Computed values

According to DFT-r2SCAN, Tb2MnGa6 in Fm-3m has a d<sub>NN</sub>(Mn–Ga) of 2.47 angstrom and a d<sub>NN</sub>(Tb–Ga) of 3.10 angstrom. At the DFT-r2SCAN level, SrAgPoF in P4/nmm, No. 129 shows a d<sub>NN</sub>(Sr–F) of 2.54 angstrom and a d<sub>NN</sub>(Ag–Po) of 2.98 angstrom. At the r²SCAN+U level, PaNpO<sub>4</sub> in R-3m, No. 166 shows a d<sub>NN</sub>(Pa–O) of 2.19 angstrom and a d<sub>NN</sub>(Np–O) of 2.45 angstrom. According to DFT-r2SCAN, BaPd<sub>6</sub>Sn<sub>4</sub> in P-6m2, No. 187 has a d<sub>NN</sub>(Pd–Sn) of 2.69 angstrom and a d<sub>NN</sub>(Ba–Sn) of 3.42 angstrom.